Calculated properties

r2SCAN+rVV10 on r2SCAN geometries run on extra Sb atom in hydrogenated amorphous silicon carbide (SiC:H) with 42% H, charge +1, Fermi level at mid-gap, mean over cells' lowest sites (remark: not checked against measurements; the glass is a bond-switching model; the glass settled further in some cells) finished: insertion energy relative to bulk Sb = 2.53 eV, solution energy relative to an isolated Sb atom = -0.26 eV